With DFT-r2SCAN, we obtain for interstitial C at the asymmetric 52.2° grain boundary (3 -4 0)/(2 -11 10) (Σ75) in bcc Mo (site ranked 2 of 140 from the most stable by a learned potential, 0.67 solute atoms per nm²) a shortest C-Mo distance of 2.13 Å, a Bader charge of the C solute of -1.47 e and a Voronoi volume of the C solute of 11.2 Å³.